DFT results

crystal  symmetry  case  method  calculated band gap [eV]
Fe2TlNaS4  C2  -  optB86b-vdW+U  1.09
Zn2CuPd  Fm-3m  -  r²SCAN  0.00
Bi2Te5  C2/m  -  HSE06+D3(BJ)  0.69
Ag2WS4  I-42m  -  HSE06  1.96
SrCa3Ge2O8  Pm  on the lattice of SrCa3Sn2O8  HSE06  3.85
NaCs2AsBr2Cl4  I4/mmm  -  DD-PBE0  4.66
InGa3NAs3  Pm  -  HSEsol  0.00
AgRb5C2O6F2  Pm  -  HISS+SOC  4.80
HfBa2S4  I4/mmm  -  GLLB-SC  2.08
In3Al4P4As3  R3m  at 2 GPa  PBEsol  0.74
D019 GaFe3  -  +1.6% equibiaxial strain in (10-10), other strain components zero  HSE06  0.00
Sc4B2SbTe  P-6m2  cell parameters taken from Sc4C2SbTe  HSE06  0.00
Zn2AlIn  P4/mmm  cell parameters taken from InAlSn2  HSE06  0.00
In2Sc3N5  R-3m  -  HSE06  2.29
TaZr2B6  P6/mmm  -  MS1  0.00
CdMg3S4  P-43m  -  r2SCAN+D4  3.33
aluminum monosulfide (AlS)  P63/mmc  P = 1.5 GPa  rVV10  1.38
Bi5Ti2Se12  C2/m  -  PBEsol  0.00
Cd2Zn2TeS3  Cm  -  HSE06  1.27
silicon ditelluride (SiTe2)  I-42d  uniaxial [001] strain of -0.8%  TASK  2.00
Lu3Y2GaN6  P-6m2  -  HSE06  2.16
AuPd3  I4/mmm  under biaxial strain of -0.75% in the (100) plane  HSE06  0.00
Ag3In2Sr  P6/mmm  -  HSEsol  0.00
Sn2Ge5Pb  R3m  -  HSE06  0.00